According to HSE06 hybrid DFT, HfZr3Fe4Cu2 (P1) (remark: doubtful: it includes the strain energy of another functional's geometry) has an energy of mixing ΔE_mix (reference states: Zr2Fe2Cu and Hf2Fe2Cu, both in space group C2/c) of 0.210 meV per atom.